TiMo (Cmme) was studied in PBEsol, where its mean density of states in a window of roughly ±0.2 eV centred on EF equals 1.359 states/eV per atom and its average vF equals 3.019 10⁵ m/s.
HfSiC2 (#31) was studied in optB86b-vdW, where its mean density of states in a window of roughly ±0.2 eV centred on EF equals 0.164 states/eV per atom.
Mg2Pd3Ga (#164) was studied in LDA, where its mean density of states in a window of roughly ±0.2 eV centred on EF equals 0.398 states/eV per atom.
Heusler YCu2In (#225) was studied in r2SCAN, where its mean density of states in a window of roughly ±0.2 eV centred on EF equals 0.325 states/eV per atom, its average vF equals 7.146 10⁵ m/s, its direction-averaged Drude plasma frequency equals 5.022 eV and its orientation-averaged ρλ product equals 14.47 10⁻¹⁶ Ω m².